Simulation summary

| Compound | Space group | System | Method | Result |
|---|---|---|---|---|
| AlN | P6<sub>3</sub>mc | ordered alloy with Sc on 1 of 4 Al sites, wurtzite, charge-neutral Al<sub>3</sub>ScN<sub>4</sub> supercell, space group P3m1, Sc occupying entire (0001) planes, uniaxial tension along [0001], other stress components relaxed | RPBE | true axial stress σ<sub>t</sub> under 15% tensile strain 29.3 GPa; true axial stress σ<sub>t</sub> under 17.5% tensile strain 28.6 GPa |
| Si | Fd-3m | under [100] uniaxial tensile stress | RPBE | true axial stress σ<sub>t</sub> under 30% tensile strain 25.0 GPa |